First-principles data

| Crystal | Space group | System | Functional | Largest shift of a host atom [Å] |
|---|---|---|---|---|
| GaS | P6<sub>3</sub>mc | neutral Ga interstitial, 48-atom supercell | PBE+D3(BJ) | 0.330 |
| WSn<sub>3</sub>S<sub>8</sub> | R-3m | neutral H in an interstitial position, 24-atom supercell | DFT-PBE | 0.361 |
| AlCl3 | No. 12 | neutral lithium interstitial defect (Li_{i}), (001)-oriented, in-plane biaxial strain of +2.4%, supercell size 32 atoms | PBE+D3(BJ) | 0.071 |
| stannite CuZn<sub>2</sub>GaSe<sub>4</sub> | - | neutral Ga interstitial, 32-atom supercell | DFT-PBEsol | 0.200 |
| In<sub>6</sub>As<sub>5</sub>Sb | Pm | neutral Sb interstitial, 24-atom supercell | DFT-r2SCAN | 1.216 |
| Cd<sub>5</sub>ZnS<sub>2</sub>Se<sub>4</sub> | P3m1 | neutral Zn interstitial, 36-atom supercell | DFT-r2SCAN | 0.131 |
| rock-salt LaSe | Fm-3m | neutral La interstitial, 32-atom cell | DFT-PBE | 0.369 |
| Si | - | neutral Cu in an interstitial position, 32-atom supercell | DFT-PBEsol | 0.070 |
| SnSi<sub>2</sub>Ge<sub>3</sub> | P3m1 | neutral H in an interstitial position, 48-atom supercell | DFT-r2SCAN | 0.626 |
| Al2GaInO6 | No. 8 | neutral hydrogen interstitial defect (H_{i}), calculated in a cell of 30 atoms | DFT-PBE | 0.193 |
| FeB-type TiSi | Pnma | neutral O interstitial, 32-atom cell | DFT-PBEsol | 0.193 |
| CaIn | I4/mmm | neutral C in an interstitial position, 32-atom supercell | DFT-PBEsol | 0.101 |
| Mg<sub>3</sub>FCl<sub>5</sub> | P3m1 | neutral Cl interstitial, 36-atom supercell | PBE+D3(BJ) | 2.231 |
| α-GeSe | Pnma | neutral Ge interstitial, 32-atom cell | rVV10 | 0.617 |
| HfZrN<sub>2</sub>I<sub>2</sub> | R3m | neutral Cu in an interstitial position, 24-atom supercell | PBE+D3(BJ) | 0.087 |
| Na<sub>5</sub>NiSO<sub>2</sub> | P4/mmm | neutral N in an interstitial position, 36-atom supercell | DFT-PBEsol | 0.959 |